Simulation summary

Within RPBE, Pd diffusion along the Σ5 (210)[001] symmetric tilt grain boundary in fcc Rh (remark: the same calculation in r2SCAN missed its lab check) is found to have an Arrhenius activation energy for diffusion along [001], including any point-defect formation term of 2.20 eV, an Arrhenius activation energy for diffusion along [12̄0], including any point-defect formation term of 2.39 eV, an activation energy in the easiest direction minus the bulk value of -1.11 eV and a ΔQ + E_seg for the direction of lowest activation energy, with ΔQ = Q_gb − Q_bulk of -1.51 eV.
Within r2SCAN, Sn diffusion along the Σ7 (21-30)[0001] symmetric tilt grain boundary in hcp Ru (remark: this method missed its lab check) is found to have an Arrhenius activation energy for diffusion along [0001], including any point-defect formation term of 3.36 eV, an Arrhenius activation energy for diffusion along [45̄10], including any point-defect formation term of 4.28 eV, an activation energy in the easiest direction minus the bulk value of -1.43 eV and a ΔQ + E_seg for the direction of lowest activation energy, with ΔQ = Q_gb − Q_bulk of -2.99 eV.
Within r2SCAN, Mn grain-boundary diffusion in fcc Ir along the Σ5 (310)[001] symmetric tilt boundary (remark: this method missed its lab check; may depend on the cell's width) is found to have an Arrhenius activation energy for diffusion along [001], including any point-defect formation term of 2.27 eV, an activation energy in the easiest direction minus the bulk value of -2.01 eV and a ΔQ + E_seg for the direction of lowest activation energy, with ΔQ = Q_gb − Q_bulk of -2.24 eV.
Sn diffusion along the Rh(111)/O-terminated α-quartz SiO₂(0001) coincidence interface (13:4 supercell match, relative rotation 13.9°, with the strain (-1.5% and -1.5%) applied to SiO₂) was studied in RPBE (remark: the same calculation in r2SCAN missed its lab check; an idealized interface), where its Arrhenius activation energy for diffusion along [1̄01], including any point-defect formation term equals 2.35 eV and its Arrhenius activation energy for diffusion along [12̄1], including any point-defect formation term equals 2.35 eV.
Within RPBE, Nb self-diffusion along the Σ5 (210)[001] symmetric tilt grain boundary in bcc Nb (remark: the same calculation in r2SCAN missed its lab check; may depend on the cell's width) is found to have an Arrhenius activation energy for diffusion along [12̄0], including any point-defect formation term of 2.28 eV and an activation energy in the easiest direction minus the bulk value of -2.42 eV.
Within PBEsol, Ni diffusion along the coincidence interface of Rh(111) with Al-terminated α-Al2O3(0001) (matched at 3:1 surface cells, rotated by 30°, Al2O3 strained by -2.2% and -2.2%) (remark: the same calculation in r2SCAN missed its lab check; an idealized interface; the cell's two interfaces act on each other across the thin layer) is found to have an Arrhenius activation energy for diffusion along [1̄01], including any point-defect formation term of 2.66 eV, an Arrhenius activation energy for diffusion along [12̄1], including any point-defect formation term of 2.66 eV, an activation energy in the easiest direction minus the bulk value of -1.11 eV and a ΔQ + E_seg for the direction of lowest activation energy, with ΔQ = Q_gb − Q_bulk of -1.28 eV.
Cl diffusion along the coherent interface of Rh(111) with Ru(0001) (1:1 interface supercell, azimuthal rotation 0°, misfit strain of -0.6% and -0.6% taken up by Ru) was studied in RPBE (remark: the same calculation in r2SCAN missed its lab check; an idealized interface), where its Arrhenius activation energy for diffusion along [1̄01], including any point-defect formation term equals 2.52 eV, its Arrhenius activation energy for diffusion along [12̄1], including any point-defect formation term equals 2.52 eV, its activation energy in the easiest direction minus the bulk value equals -0.07 eV and its ΔQ + E_seg for the direction of lowest activation energy, with ΔQ = Q_gb − Q_bulk equals -0.20 eV.
Cl diffusion along the coherent interface of Ir(111) with Ru(0001) (1:1 interface supercell, azimuthal rotation 0°, misfit strain of 0.5% and 0.5% taken up by Ru) was studied in RPBE (remark: the same calculation in r2SCAN missed its lab check; an idealized interface), where its Arrhenius activation energy for diffusion along [1̄01], including any point-defect formation term equals 3.33 eV and its Arrhenius activation energy for diffusion along [12̄1], including any point-defect formation term equals 3.33 eV.